Calculated properties

| formula | case | functional | ¹⁴N quadrupole coupling constant e²qQ/h [MHz] | atomic spin population (Voronoi partitioning) [electrons] |
|---|---|---|---|---|
| β-silicon nitride | interstitial Ta ($\mathrm{Ta_{i}}$), charge +2, spin 3/2, about S6 symmetry, nucleus: N with 3 Si at 1.70 to 1.74 Å, 4.47 Å from the atom with the most spin, mean of 6 alike | r²SCAN on HSE06 geometries | -2.37 | 0.004 |